CH₃ on tetragonal WSi₂(112), Si-terminated, precovered with N(CH₃)₂ (4.0 nm⁻²), A = 1.24 nm² | r²SCAN+rVV10//rev-vdW-DF2 (remark: the same calculation in rev-vdW-DF2 missed its lab check on clean surfaces) | adsorption energy, with more negative values meaning stronger binding: -2.48 eV | change in adsorbate binding energy from the clean surface (positive = weakened, negative = strengthened): 0.39 eV